First-principles data

RPBE run on MoSi₂ (C11b), (112)[11̄0] symmetric tilt GB, W on Si site, 1 solute atom per 0.82 nm² (remark: not checked against measurements; the solute relaxes over 1 Å off that site) finished: segregation energy at the most stable site, relative to a substitutional site in bulk MoSi₂ (negative = favorable segregation) = -2.36 eV